Calculated properties

an isolated pair of neutral Br and In atoms (lowest electronic state found, relative to the separate atoms) was studied in scalar-relativistic MP2 (remark: not checked against measurements), where its E_int at R = 1.6 Å equals 13.21 eV, its E_int at R = 1.8 Å equals 3.244 eV, its E_int at R = 2 Å equals -1.371 eV and its E_int at R = 2.2 Å equals -3.371 eV. Within scalar-relativistic CCSD(T), an isolated Y⁰–Lu⁰ atom pair (lowest electronic state found, relative to the separate atoms) (remark: not checked against measurements; less sure, as one determinant describes the pair poorly) is found to have an E_int at R = 0.5 Å of 3231.3 eV and an E_int at R = 2.6 Å of -0.617 eV. an isolated Cr⁰–Y⁰ atom pair (lowest electronic state found, relative to the separate atoms) was studied in scalar-relativistic PBE0 (remark: not checked against measurements), where its E_int at R = 2 Å equals 0.374 eV and its E_int at R = 2.2 Å equals -0.062 eV. Within scalar-relativistic CCSD(T), an isolated Ca⁰–Tl⁰ atom pair (lowest electronic state found, relative to the separate atoms) (remark: not checked against measurements; lacks spin-orbit coupling, which matters here) is found to have an E_int at R = 1 Å of 183.9 eV, an E_int at R = 1.1 Å of 123.4 eV, an E_int at R = 1.2 Å of 84.48 eV, an E_int at R = 1.3 Å of 58.73 eV, an E_int at R = 1.4 Å of 41.20 eV and an E_int at R = 1.5 Å of 29.12 eV. a homonuclear pair of neutral germanium atoms in isolation (lowest electronic state found, relative to the separate atoms) was studied in scalar-relativistic PBE0 (remark: not checked against measurements), where its E_int at R = 1.2 Å equals 39.57 eV, its E_int at R = 1.3 Å equals 24.66 eV, its E_int at R = 1.4 Å equals 15.02 eV, its E_int at R = 1.5 Å equals 8.687 eV, its E_int at R = 1.6 Å equals 4.536 eV and its E_int at R = 1.8 Å equals 0.115 eV. Within scalar-relativistic MP2, an isolated C⁰–Na⁰ atom pair (lowest electronic state found, relative to the separate atoms) (remark: not checked against measurements) is found to have an E_int at R = 1.3 Å of 6.693 eV, an E_int at R = 1.4 Å of 4.433 eV, an E_int at R = 1.5 Å of 2.294 eV, an E_int at R = 1.6 Å of 0.737 eV, an E_int at R = 1.8 Å of -1.069 eV and an E_int at R = 2 Å of -1.806 eV. an isolated Mg⁰–Ga⁰ atom pair (lowest electronic state found, relative to the separate atoms) was studied in scalar-relativistic PBE0 (remark: not checked against measurements), where its E_int at R = 1.8 Å equals 3.731 eV, its E_int at R = 2 Å equals 1.670 eV, its E_int at R = 2.2 Å equals 0.481 eV, its E_int at R = 2.4 Å equals -0.116 eV and its E_int at R = 2.6 Å equals -0.377 eV. Within scalar-relativistic CCSD(T), an isolated Mn⁰–Kr⁰ atom pair (lowest electronic state found, relative to the separate atoms) (remark: not checked against measurements) is found to have an E_int at R = 2.6 Å of 0.730 eV, an E_int at R = 2.8 Å of 0.465 eV, an E_int at R = 3 Å of 0.293 eV, an E_int at R = 3.25 Å of 0.159 eV, an E_int at R = 3.5 Å of 0.082 eV and an E_int at R = 3.75 Å of 0.040 eV.